Simulation summary

r²SCAN predicts that MoB in I41/amd has a computed band-gap energy of 0.0 eV. When it is measured, the band gap is 0 eV (α, metallic, no gap).